| Compound | Symmetry | Case | Functional | Remark | Result |
|---|---|---|---|---|---|
| CdHg2SeO6 | P-1 | N substituting for O (site 1 of 6), 1 in 24 | HSE | - | lattice parameter a 6.896 angstrom; b 7.215 angstrom; lattice parameter c 7.677 angstrom; average nearest-neighbor distance at the doped site 1.758 angstrom; relative change in volume per atom 0.615 % |
| Hf2TiS2Se4 | - | As-on-S substitution in a sheet, substitution level 1/6 | r²SCAN | doubtful | vacuum work function 6.0 eV |